{"formula": "MgLaZnIn2 (100) surface", "sg": "I-4m2", "case": "6.7 Å film", "xc": "r2SCAN", "density of states within about 0.2 eV of the Fermi energy [states/eV per atom]": 0.623}
{"formula": "La4Sn2O", "sg": "I4/mmm", "case": "(100) surface, 9.6 Å film", "xc": "PBEsol", "density of states within about 0.2 eV of the Fermi energy [states/eV per atom]": 1.229}